crystal	case	functional	remark	result
solid Al2(NMe2)4(Me)2	molecular crystal, space group P21/c, 4 formula units per primitive cell, hypothetical packing copied from the Ga analogue, an ordered model of a disordered crystal	r2SCAN+rVV10//rev-vdW-DF2	the same calculation in rev-vdW-DF2 missed its lab check on differences between like compounds; melting and decomposition are ignored	common logarithm of the equilibrium vapor pressure in Pa at 25 °C -2.5; common logarithm of the equilibrium vapor pressure in Pa at 50 °C -1.0; common logarithm of the equilibrium vapor pressure in Pa at 100 °C 1.3; common logarithm of the equilibrium vapor pressure in Pa at 150 °C 3.0; T_sub at a vapor pressure of 1 Torr 396 K
solid Hf2(C6H15NSi)2(NMe2)4 (C6H15NSi has SMILES CC[Si]([N-2])(CC)CC)	molecular crystal, space group P21/c, 2 formula units per primitive cell, hypothetical packing copied from the Ti analogue	PBE0-D4//rev-vdW-DF2	the same calculation in rev-vdW-DF2 missed its lab check on differences between like compounds; melting and decomposition are ignored; this method overstates metal-organics' vapor pressures, on average over tenfold	common logarithm of the equilibrium vapor pressure in Pa at 25 °C -1.2; common logarithm of the equilibrium vapor pressure in Pa at 125 °C 4.1; common logarithm of the equilibrium vapor pressure in Pa at 175 °C 5.9; common logarithm of the equilibrium vapor pressure in Pa at 225 °C 7.3; T_sub at a vapor pressure of 1 Torr 354 K
solid Fe(C8H7)(C5H5) (C8H7 has SMILES CC#Cc1ccc[cH-]1)	molecular crystal, space group P-1, 4 formula units per primitive cell	r2SCAN-D4//rev-vdW-DF2	the same calculation in rev-vdW-DF2 missed its lab check on differences between like compounds; melting and decomposition are ignored; this method overstates metal-organics' vapor pressures, on average over tenfold	common logarithm of the equilibrium vapor pressure in Pa at 25 °C 0.8; common logarithm of the equilibrium vapor pressure in Pa at 75 °C 3.0; common logarithm of the equilibrium vapor pressure in Pa at 125 °C 4.6; T_sub at a vapor pressure of 1 Torr 327 K
solid Ni(C6H14PSe2)2 (C6H14PSe2 has SMILES CC(C)P(=[Se])([Se-])C(C)C)	molecular crystal, space group P21/c, 2 formula units per primitive cell	rev-vdW-DF2	this method missed its lab check on differences between like compounds; melting and decomposition are ignored; this method overstates metal-organics' vapor pressures, on average over tenfold; a very soft mode may overstate the entropy and pressure; this functional's sublimation energies depend on the pseudopotentials	common logarithm of the equilibrium vapor pressure in Pa at 200 °C 0.6
solid Fe(C10H14O2)(CO)3 (C10H14O2 has SMILES CC(=O)OC1=CC(C)(C)CC=C1)	molecular crystal, space group P-1, 2 formula units per primitive cell	r2SCAN-D4//rev-vdW-DF2	the same calculation in rev-vdW-DF2 missed its lab check on differences between like compounds; melting and decomposition are ignored; this method overstates metal-organics' vapor pressures, on average over tenfold	common logarithm of the equilibrium vapor pressure in Pa at 25 °C 0.6; common logarithm of the equilibrium vapor pressure in Pa at 75 °C 2.9; common logarithm of the equilibrium vapor pressure in Pa at 125 °C 4.7; T_sub at a vapor pressure of 1 Torr 329 K
Rh4F20(cr)	molecular crystal, space group P21/c, 2 formula units per primitive cell	r2SCAN+rVV10//rev-vdW-DF2	the same calculation in rev-vdW-DF2 missed its lab check on differences between like compounds; melting and decomposition are ignored; the crystal's vibrations may need more k-points; a free molecule has an imaginary mode; a free molecule's electronic state is unsure	common logarithm of the equilibrium vapor pressure in Pa at 150 °C -0.7
solid Cr(C9H10S)(CO)3 (C9H10S has SMILES CC1SCc2ccccc21)	molecular crystal, space group P21, 2 formula units per primitive cell	r2SCAN-D4//rev-vdW-DF2	the same calculation in rev-vdW-DF2 missed its lab check on differences between like compounds; melting and decomposition are ignored; this method overstates metal-organics' vapor pressures, on average over tenfold	common logarithm of the equilibrium vapor pressure in Pa at 25 °C -2.5; common logarithm of the equilibrium vapor pressure in Pa at 100 °C 1.3; common logarithm of the equilibrium vapor pressure in Pa at 150 °C 3.1; common logarithm of the equilibrium vapor pressure in Pa at 200 °C 4.5; T_sub at a vapor pressure of 1 Torr 394 K
solid Re(C8H7)(CO)3 (C8H7 has SMILES C1=Cc2ccc[c-]2C1)	molecular crystal, space group P-1, 2 formula units per primitive cell	r2SCAN+rVV10//rev-vdW-DF2	the same calculation in rev-vdW-DF2 missed its lab check on differences between like compounds; melting and decomposition are ignored; a very soft mode may overstate the entropy and pressure	common logarithm of the equilibrium vapor pressure in Pa at 25 °C -2.0; common logarithm of the equilibrium vapor pressure in Pa at 75 °C 0.6; common logarithm of the equilibrium vapor pressure in Pa at 125 °C 2.6; T_sub at a vapor pressure of 1 Torr 384 K
solid C10H24Cl2GeN6 (SMILES CN(C)C(=[N][Ge]([Cl])([Cl])[N]=C(N(C)C)N(C)C)N(C)C)	molecular crystal, space group P21/c, 4 formula units per primitive cell	PBE0-D4//rev-vdW-DF2	the same calculation in rev-vdW-DF2 missed its lab check on differences between like compounds; melting and decomposition are ignored	common logarithm of the equilibrium vapor pressure in Pa at 25 °C -2.8; common logarithm of the equilibrium vapor pressure in Pa at 125 °C 2.4; common logarithm of the equilibrium vapor pressure in Pa at 175 °C 4.1; common logarithm of the equilibrium vapor pressure in Pa at 225 °C 5.4; T_sub at a vapor pressure of 1 Torr 392 K
solid Cr(C6H5Cl)(CO)3 (C6H5Cl has SMILES Clc1ccccc1)	molecular crystal, space group P212121, 4 formula units per primitive cell	rev-vdW-DF2	this method missed its lab check on differences between like compounds; melting and decomposition are ignored; this method overstates metal-organics' vapor pressures, on average over tenfold; this functional's sublimation energies depend on the pseudopotentials	common logarithm of the equilibrium vapor pressure in Pa at 25 °C -1.6; common logarithm of the equilibrium vapor pressure in Pa at 50 °C -0.2; common logarithm of the equilibrium vapor pressure in Pa at 100 °C 1.9; common logarithm of the equilibrium vapor pressure in Pa at 150 °C 3.6; T_sub at a vapor pressure of 1 Torr 379 K